Calculated properties

Calculations on Y2SSe2 [R3m] with HSE06+D3(BJ) yield a calculated E_g of 2.84 eV. With v2-sregTM, we obtain for a (110)-oriented surface of RuZr4 [I4/m] (11.0 Å film) a calculated E_g of 0.00 eV. With HSE06, we obtain for a (110)-oriented surface of As3Sc2Ti [I4/mmm] (8.0 Å film) a calculated E_g of 0.00 eV. Calculations on a (001)-oriented surface of Nb2Pt3 [Immm] (7.1 Å film) with HSE06 yield a calculated E_g of 0.00 eV. With HSE06, we obtain for a (110)-oriented surface of CuMg3Sc4 [P4/mmm] (9.2 Å film) a calculated E_g of 0.00 eV. Calculations on Br2InRb [C2/c] with LAK yield a calculated E_g of 2.33 eV. With HISS, we obtain for the (11-20) surface of RuTlF6 [R-3m] (11.6 Å film) a calculated E_g of 3.69 eV. Calculations on Al5As2N3 [C2] with HSE06 yield a calculated E_g of 1.68 eV.